Computed values

compound & symmetry & functional & interband ε2 (0.5 eV) & interband ε2 (0.75 eV) & interband ε2 (1 eV) & interband ε2 (1.25 eV) & interband ε2 (1.5 eV) & interband ε2 (2 eV) \\
\hline
orthorhombic AuScZr & Pnma, #62 & r2SCAN & 44 & 42 & 39 & 33 & 27 & 17 \\